First-principles data

When Ir at the Si position in 4H-SiC (4H polytype, Si(h) site, q = +1, no phonon-carrier scattering, defect concentration 1×10²⁰ cm⁻³, directionally averaged) is calculated with HSE06 (partly with r²SCAN force constants) + T-matrix and Boltzmann transport (remark: the same calculation in r2SCAN missed its lab check on dopants that give free carriers; the defect's scattering is probably a little low; from a small supercell, whose images affect the defect strongly), the lattice thermal conductivity at 300 K (free paths limited by boundaries to 20 nm) is 26.4 W/(m K), the lattice thermal conductivity at 300 K (free paths limited by boundaries to 100 nm) is 57.2 W/(m K) and the lattice thermal conductivity at 300 K (free paths limited by boundaries to 1000 nm) is 89.1 W/(m K).

When interstitial P in α-Al2O3 (R-3c) (charge +3, no free-carrier scattering, 1e20 defects/cm³, averaged over directions) is calculated with r²SCAN + T-matrix and Boltzmann transport (remark: this method missed its lab check on dopants that give free carriers; the defect's scattering is probably a little low), the lattice thermal conductivity at 300 K (with only the defect's force-constant change, as if it had no mass) is 27.7 W/(m K).

We ran PBEsol (partly with r²SCAN force constants) + T-matrix and Boltzmann transport on interstitial B in C (Fd-3m) (charge -1, no free-carrier scattering, 1e20 defects/cm³) (remark: the same calculation in r2SCAN missed its lab check on dopants that give free carriers; from a small supercell, whose images affect the defect strongly) and found that its lattice thermal conductivity at 300 K (free paths limited by boundaries to 20 nm) is 63.8 W/(m K), its lattice thermal conductivity at 300 K (free paths limited by boundaries to 100 nm) is 172 W/(m K) and its lattice thermal conductivity at 300 K (free paths limited by boundaries to 1000 nm) is 366 W/(m K).

We ran PBEsol (partly with r²SCAN force constants) + T-matrix and Boltzmann transport on a Mn interstitial in wurtzite AlN (defects of charge +1 at 1×10²⁰ cm⁻³, no scattering by free electrons or holes, mean over crystal directions) (remark: the same calculation in r2SCAN missed its lab check on dopants that give free carriers; the defect's scattering is probably a little low) and found that its lattice thermal conductivity at 300 K (free paths limited by boundaries to 20 nm) is 28.2 W/(m K), its lattice thermal conductivity at 300 K (free paths limited by boundaries to 100 nm) is 60.8 W/(m K) and its lattice thermal conductivity at 300 K (free paths limited by boundaries to 1000 nm) is 109 W/(m K).